Calculated properties

hexagonal wurtzite CdS (P6₃mc) containing 2.8×10²⁰ Al per cm³ on Cd sites, 1.39% of them, regular array of uncharged dopant atoms, r2SCAN+rVV10-optimized cell of the undoped host, spin-orbit effects omitted
functional: r2SCAN
remark: not checked against measurements
ε_F − ε_c for the undoped host with a jellium background at matched electron concentration: 0.680 eV